When H loss from adsorbed CH$_{2}$CH to give CH$_{2}$C* and H* on β-Mo$_{2}$N(001) with Mo/N termination is calculated with rev-vdW-DF2, the C-H bond length in the transition state (breaking bond) is 1.36 Å, the TS imaginary mode frequency with a frozen slab (absolute value) is 340 1/cm, the transition-state net Bader charge of the adsorbate is -1.03 e and the ΔE$_{ZPE}$‡ for the forward reaction is -0.05 eV.